Simulation summary

| crystal | space group | system | theory | remark | classical capture barrier from the configuration-coordinate curves (hole capture at charge -1) [eV] |
|---|---|---|---|---|---|
| diamond-cubic germanium | Fd3̄m, no. 227 | Hg(Ge) defect, net spin 2 μB at charge 0 and 1 μB at charge -1 | DFT (r2SCAN) | the spin is unsure; less sure for a partly filled level; depends on the cell's size; a real capture probably passes through an excited state; the carrier changes its orbital on the way; from an extrapolated curve; such barriers missed their lab check, and real ones can be far lower | 0.10 |